Simulation summary

formula  case  method  remark  result  measured
gaseous ZnMe(hmds)  name: (bis(trimethylsilyl)amido)(methyl)zinc  binary-encounter-Bethe (BEB) theory on Hartree-Fock orbitals with an ωB97M-V threshold  not checked against measurements  peak total electron-impact ionization cross section 30.9 Å²; electron energy at the peak of the ionization cross section 74 eV  -
rock-salt BaO  -  HSE06 on r2SCAN+rVV10 geometries  -  calculated band gap 3.31 eV  band gap 3.8 eV
anatase TiO2 with 4 Al for Ti and 2 O vacancies in 12 formula units  one quasi-random cell, stress-free, space group P1  r2SCAN+rVV10  not checked against measurements  shortest lattice constant 3.476 Å; middle lattice constant 3.796 Å; longest lattice constant 10.014 Å; volume per formula unit 32.76 Å³; largest displacement from an ideal site 1.18 Å  -
TiO2 in the rutile structure with Sn occupying 1 of the Ti sites in 8 formula units  Cm phase under (110) epitaxial strain to match MoO2  r2SCAN+rVV10  not checked against measurements  share of O in the valence band edge 0.95; share of Ti in the conduction band edge 0.91; share of O in the conduction band edge 0.07  -